Compound	Space group	Case	Method	Remark	Result
cubic perovskite lanthanum aluminum oxide	-	biaxial ε∥ = -0.5%, (001) plane	PBE	doubtful	hole mass (harmonic mean over directions) 0.922 m_e
RuNiSi2	P21	-	PET-OMat-S (machine-learned potential)	-	volume 12.3 Å³/atom
trigonal CaMg2Sb2	P-3m1, #164	+1% strain along the [11-20] axis, no transverse cell relaxation	HSE06@PBE	-	calculated smallest direct gap 1.899 eV
monoclinic MgZn5O6	Cm, #8	-	rigid-ion Morse (force field)	-	shear modulus (Hill average) 37.53 GPa; Young's modulus (Hill average) 103.6 GPa
orthorhombic TaNbAsP	Imm2, #44	-2.4% (100) biaxial strain, out-of-plane dimension fixed	PW91	doubtful: the k-mesh, or the interpolation on it, may be too coarse	density of states within about 0.2 eV of the Fermi level 0.137 states/eV per atom
orthorhombic stannous sulfate (SnSO4)	Pnma, #62	-	rVV10	without LO-TO splitting	top optical phonon 1140 cm-1
Pd3HgCd3Sn	Pm	+1% biaxial strain in the (100) plane	SevenNet-l3i5 (machine-learned potential)	-	energy relative to the unstrained cell 1.189 meV/atom; mean in-plane stress, positive in tension 0.979 GPa
tetragonal Cs3BrI2	P4/mmm, #123	biaxial ε∥ = +1%, (001) plane	LAK	-	calculated band gap 4.53 eV